Task: estimate the PET-OMat-S (machine-learned potential) result for Zr2NbO6 in P-3m1.
Answer: cell volume per atom 11 Å^3/atom